At the r²SCAN level, Ta3Cr8Al [P3m1] shows a ΔE_f of 0.07 eV atom⁻¹. At the r2SCAN+D4 level, LiI2 [Cm] shows a ΔE_f of -0.89 eV atom⁻¹.